r2SCAN predicts that monoclinic Hg$_3$S$_2$Se (Cm, no. 8) has an average Hg-site bond length (4 nearest neighbors) of 2.610 Å. PBE gives Hg4SSe2Te (Pm) an average Hg-site bond length (4 nearest neighbors) of 2.734 Å. PBE gives monoclinic Hg$_2$Zn$_2$S$_3$Se (Pm, no. 6) an average Hg-site bond length (4 nearest neighbors) of 2.596 Å. PBEsol predicts that CdHg3Se2Te2 (Pm) has an average Hg-site bond length (4 nearest neighbors) of 2.747 Å. r2SCAN gives Hg3Zn2S3Se2 (Cm) an average Hg-site bond length (4 nearest neighbors) of 2.607 Å. PBEsol predicts that monoclinic MgHgZn$_2$O$_4$ (Pm, no. 6) has an average Hg-site bond length (4 nearest neighbors) of 2.241 Å. PBE gives monoclinic Hg$_6$SSe$_5$ (Cm, no. 8) an average Hg-site bond length (4 nearest neighbors) of 2.698 Å. PBEsol predicts that monoclinic HgCd$_5$Se$_5$Te (Cm, no. 8) has an average Hg-site bond length (4 nearest neighbors) of 2.659 Å. PBE predicts that monoclinic Mg$_2$Hg$_3$STe$_4$ (Cm, no. 8) has an average Hg-site bond length (4 nearest neighbors) of 2.826 Å.